Calculated properties

dried amorphous SiO2, with strained, exposed Si and 1.4 free OH per nm², N atom (in H6NSi2; bonded to 2 Si, and to Si of the surface) of reacted trisilylamine (split into H6NSi2 (on Si) and SiH3 (on O)), coverage 0.69 per nm²
functional: PBEsol ΔSCF on r2SCAN+rVV10 geometries
remark: its lab check passed, but had no case like this; one small patch, and a learned potential made the glass; the surface is metastable, as it has a lower form; other products may be lower
E_B(N 1s) (adsorbate-free surface E_vac = 0, calibrated to one experimental line): 403.69 eV

bare amorphous InGaZnO4, N atom (bonded to 2 C and Sn, and to Zn of the surface) of intact adsorbed Sn(NMe2)4, coverage 0.86 per nm²
functional: r2SCAN ΔSCF on r2SCAN+rVV10 geometries
remark: its lab check passed, but had no case like this; one small patch, and a learned potential made the glass
E_B(N 1s) (adsorbate-free surface E_vac = 0, calibrated to one experimental line): 404.65 eV

surface-hydroxylated m-HfO2(-111) (2.3 OH_t and 2.3 OH_br per nm²), N atom (in C2H7N, which has no bond to the surface; bonded to H and 2 C) of reacted Hf(NMe2)4 (split into C6H18HfN3 (on Hf and O) and C2H7N (with H from the slab, with no bond to the surface)), coverage 0.76 per nm²
functional: r2SCAN ΔSCF on r2SCAN+rVV10 geometries
remark: its lab check passed, but had no case like this; other products may be lower
E_B(N 1s) (adsorbate-free surface E_vac = 0, calibrated to one experimental line): 404.12 eV

clean (0001) face of Al2O3 in the alpha phase, N atom (bonded to H and 2 Si, and to Al of the surface) of intact adsorbed SiMe3(NHSiMe3), coverage 0.73 per nm²
functional: r2SCAN ΔSCF on r2SCAN+rVV10 geometries
remark: its lab check passed, but had no case like this
E_B(N 1s) (adsorbate-free surface E_vac = 0, calibrated to one experimental line): 404.38 eV

(0001) surface of β-Si3N4 with NH2 and NH coverages of 6.0 and 6.0 nm⁻², surface N atom (bonded to 2 H and Si, and to B of the adsorbate; donating 2 H bonds to N; 0.1 Å below the adsorbate-free surface's top heavy atom) beside intact adsorbed BCl3, coverage 0.67 per nm²
functional: PBEsol ΔSCF on r2SCAN+rVV10 geometries
remark: its lab check passed, but had no case like this
E_B(N 1s) (adsorbate-free surface E_vac = 0, calibrated to one experimental line): 403.43 eV
N 1s chemical shift referenced to the substrate's own N 1s line: 2.88 eV

Mo(110) (clean surface), N atom (bonded to 2 H, and to 2 Mo of the surface) of intact adsorbed NH2, coverage 0.89 per nm²
functional: RPBE ΔSCF on r2SCAN+rVV10 geometries
E_B(N 1s) (E_F = 0, calibrated to one experimental line): 398.04 eV

TiSi2(001) (Strukturbericht C54, clean surface), N atom (bonded to 2 H and N, and to Ti of the surface) of intact adsorbed N2H4, coverage 0.64 per nm²
functional: RPBE ΔSCF on r2SCAN+rVV10 geometries
remark: its lab check passed, but had no case like this; the thin slab distorts; the surface is metastable, as it has a lower form
E_B(N 1s) (E_F = 0, calibrated to one experimental line): 401.05 eV

amorphous InGaZn4O7 with an amorphous Al2O3 overlayer, added N atom (bonded to 1 O at 1.50 Å, 2 Al at 1.88 to 1.94 Å and 1 Zn at 2.19 Å; 2.1 Å into the amorphous Al2O3 from the interface) at an O vacancy with 2 N in place of 2 O beside it (charge +2; 1.2 Å into the amorphous Al2O3 from the interface) in a stack
functional: r2SCAN ΔSCF on HSE06 geometries
remark: atoms' shifts narrowly missed their lab check; one small model of the interface; includes a wider rearrangement of the stack
binding energy (BE) of nitrogen 1s electrons referred to the top of the valence band of amorphous InGaZn4O7, calibrated using one measured line: 396.89 eV

Ru(0001) (clean surface), N atom (in C2H6N; bonded to 2 C, and to 2 Ru of the surface) of the adsorbed product of the step Ti(NMe2)4 → Ti(NMe2)3* + NMe2*, coverage 0.99 per nm²
functional: RPBE ΔSCF on r2SCAN+rVV10 geometries
remark: its lab check passed, but had no case like this; the product may have lower forms
E_B(N 1s) (E_F = 0, calibrated to one experimental line): 398.48 eV

TiN(001)/a-HfO2/TiN(001) stack with 5.2 extra O atoms per nm², N atom (bonded to 5 Ti at 2.08 to 2.13 Å; 3.2 Å from the defect's centre; in the electrode's outer plane) at Cl on O's site (2.3 Å into the amorphous HfO2 from the electrode's outer plane) in a stack
functional: r2SCAN ΔSCF
remark: atoms' shifts narrowly missed their lab check; one small model of the interface; the stack has a lower, rebuilt form
E_B(N 1s) relative to E_F, calibrated to one measured peak: 396.63 eV
ΔBE of N 1s (reference: mean line inside the electrode, defect absent): -0.66 eV

clean AlN(10-10), surface N atom (bonded to 3 Al, and to Si of the adsorbate; 0.2 Å above the adsorbate-free surface's top heavy atom) beside reacted SiMe2(NMe2)2 (split into C4H12NSi (on Al and N) and C2H6N (on Al)), coverage 1.08 per nm²
functional: r2SCAN ΔSCF on r2SCAN+rVV10 geometries
remark: its lab check passed, but had no case like this; other products may be lower
E_B(N 1s) (adsorbate-free surface E_vac = 0, calibrated to one experimental line): 402.02 eV
N 1s chemical shift referenced to the substrate's own N 1s line: 0.91 eV
initial-state contribution to the N 1s core-level shift relative to the substrate peak: 0.77 eV
N 1s core-level shift from the substrate line (final-state part only): 0.14 eV

bare RuAl(110), N atom (bonded to H, C and N) of intact adsorbed benzotriazole, coverage 1.00 per nm²
functional: r2SCAN ΔSCF on r2SCAN+rVV10 geometries
remark: its lab check passed, but had no case like this
E_B(N 1s) (E_F = 0, calibrated to one experimental line): 400.16 eV

clean TiN(100), surface N atom (bonded to 5 Ti, and to Al of the adsorbate; 0.1 Å above the adsorbate-free surface's top heavy atom) beside intact adsorbed AlMe2Cl, coverage 0.86 per nm²
functional: PBEsol ΔSCF on r2SCAN+rVV10 geometries
remark: its lab check passed, but had no case like this
E_B(N 1s) (E_F = 0, calibrated to one experimental line): 397.39 eV
N 1s chemical shift referenced to the substrate's own N 1s line: -0.05 eV

W(110) (clean surface), N atom (in C8H23HfN4; bonded to 2 C and Hf) of reacted Hf(NMe2)4 (split into C8H23HfN4 (on W) and H (on W)), coverage 0.88 per nm²
functional: PBEsol ΔSCF on r2SCAN+rVV10 geometries
remark: its lab check passed, but had no case like this; other products may be lower; the hole is probably overscreened in this small cell; a charge-transfer final state, so the main line may lie higher
E_B(N 1s) (E_F = 0, calibrated to one experimental line): 398.31 eV

amorphous InGaZnO4 with an amorphous Al2O3 overlayer, added N atom (bonded to 1 Ga at 1.89 Å, 1 Zn at 1.95 Å and 2 In at 2.14 to 2.24 Å; 2.5 Å into the amorphous InGaZnO4 from the interface) at an O vacancy with added N (charge -1; 2.5 Å into the amorphous InGaZnO4 from the interface) in a stack
functional: HSE06 ΔSCF
remark: atoms' shifts narrowly missed their lab check; one small model of the interface; includes a wider rearrangement of the stack
binding energy (BE) of nitrogen 1s electrons referred to the top of the valence band of amorphous InGaZnO4, calibrated using one measured line: 394.07 eV

SiO2/Si(001) interface, added N atom (bonded to 2 H at 1.01 Å and 1 Si at 1.72 Å; 0.6 Å into the amorphous SiO2 from the interface) at a Si dangling bond (backed by three Si, a model of the Pb1 centre) with added NH2 (charge 0; 0.6 Å into the amorphous SiO2 from the interface) in a stack
functional: PBEsol ΔSCF on HSE06 geometries
remark: atoms' shifts narrowly missed their lab check; one small model of the interface
E_B(N 1s) relative to the Si VBM, calibrated with one experimental line: 397.85 eV

bare (101) surface of anatase TiO2, N atom (in C6H18HfN3; bonded to 2 C and Hf, and to Ti of the surface; one of 2 alike) of the adsorbed product of the step Hf(NMe2)4 → Hf(NMe2)3* + NMe2*, coverage 0.86 per nm²
functional: r2SCAN ΔSCF on r2SCAN+rVV10 geometries
remark: its lab check passed, but had no case like this; the product may have lower forms
E_B(N 1s) (adsorbate-free surface E_vac = 0, calibrated to one experimental line): 403.46 eV

bare Ir(111), N atom (in H3NSi3; bonded to 3 Si, and to Ir of the surface) of reacted trisilylamine (split into H3NSi3 (on Ir) and 6 × H (on Ir)), coverage 0.98 per nm²
functional: RPBE ΔSCF on r2SCAN+rVV10 geometries
remark: its lab check passed, but had no case like this; other products may be lower
E_B(N 1s) (E_F = 0, calibrated to one experimental line): 397.50 eV

bare Si(100) in the p(2×2) buckled-dimer reconstruction, N atom (in C9H17HfN2; bonded to 2 C and Hf, and to Si of the surface) of the adsorbed product of the step HfCp(NMe2)3 → Hf(C5H5)(NMe2)2* + NMe2*, coverage 0.85 per nm²
functional: PBEsol ΔSCF on r2SCAN+rVV10 geometries
remark: its lab check passed, but had no case like this; the product may have lower forms
E_B(N 1s) (adsorbate-free surface E_vac = 0, calibrated to one experimental line): 404.51 eV

bare cubic TaN(100), distorted, surface N atom (bonded to 4 Ta, and to Si of the adsorbate; 0.4 Å above the adsorbate-free surface's top heavy atom) beside reacted SiMe3(NMe2) (split into C3H9Si (on N) and C2H6N (on Ta)), coverage 0.65 per nm²
functional: PBEsol ΔSCF on r2SCAN+rVV10 geometries
remark: its lab check passed, but had no case like this; the thin slab distorts; the surface is metastable, as it has a lower form; the slab is probably too thin, so it may be 0.4 eV off; other products may be lower
E_B(N 1s) (E_F = 0, calibrated to one experimental line): 398.24 eV
N 1s chemical shift referenced to the substrate's own N 1s line: -0.39 eV

gaseous bis(bis(trimethylsilyl)amido)germanium (Ge(hmds)2), N atom (bonded to 2 Si and Ge; one of 2 alike), isolated molecule
functional: PBEsol ΔSCF on r2SCAN+rVV10 geometries
N 1s XPS binding energy on the vacuum scale with single-line experimental calibration: 402.36 eV
shift in N 1s core ionisation energy relative to nitrogen attached to 3 H in NH3 gas: -3.16 eV

gaseous N,N'-diisopropylacetamidine (HiPr-amd), N atom (bonded to H and 2 C), isolated molecule
functional: PBEsol ΔSCF on r2SCAN+rVV10 geometries
N 1s XPS binding energy on the vacuum scale with single-line experimental calibration: 404.79 eV
shift in N 1s core ionisation energy relative to nitrogen attached to 3 H in NH3 gas: -0.73 eV

GaN(1-100) with an overlayer of Si3N4, mean line of the regular N atoms inside the GaN in a stack
functional: r2SCAN ΔSCF on HSE06 geometries
remark: one small model of the interface
binding energy E_b of nitrogen 1s electrons from the top of the GaN valence band, anchored to one experimental line: 395.72 eV

bare GaAs(110), N atom (bonded to 2 C, and to Ga of the surface) of intact adsorbed pyridine, coverage 0.74 per nm²
functional: HSE06 ΔSCF on r2SCAN+rVV10 geometries
remark: its lab check passed, but had no case like this; less sure, as electrons probably drifted into a level that the hole pulls down
E_B(N 1s) (adsorbate-free surface E_vac = 0, calibrated to one experimental line): 404.92 eV